DFT results

Crystal, Symmetry, System, Functional, Result
orthorhombic PuCoC2, "Amm2, orthorhombic", -, PET-OMat-S (machine-learned potential), volume 12 Å3/atom
AlOCl, -, "neutral O vacancy in a sheet, 24-atom cell", DFT (LDA), electron affinity 4.3 eV
NaScGe2O6, C2/c, "(001) surface, 8.0 Å film", HISS, IP 7.5 eV
ZrSi2O6, C2/c, -, DFT-r2SCAN, E_form -3.2 eV per atom